[DD-PBE0 on r2SCAN geometries] single interstitial Co atom in a-Y2Si2O7, charge 0, mean over cells' lowest sites (remark: not checked against measurements; a learned potential made the glass; the glass settled further in some cells): solution energy relative to a free Co atom = -0.43 eV
[RPBE on r2SCAN geometries] IrO2 (P42/mnm), Fe at the O position (Fe(O)), rich limits set by the pure elements or spontaneous vacancies, ignoring other compounds (remark: not checked against measurements): heat of solution of bulk iron at the Ir-rich limit = 2.96 eV, heat of solution of bulk iron at the O-rich limit = 3.87 eV
[r2SCAN+rVV10 on rescaled r2SCAN geometries] V2N (P-31m), interstitial F, most stable site, F next to 6 V and 8 N, F taken from HF with release of H2 (remark: not checked against measurements): E_sol (no ZPE) = 2.01 eV, dissolution energy with r2SCAN zero-point correction = 1.95 eV
[optB86b-vdW on r2SCAN geometries] Hf (P63/mmc), Si substitutional (Si(Hf)) (remark: not checked against measurements): dissolution energy of Si, referenced to bulk Si = -0.67 eV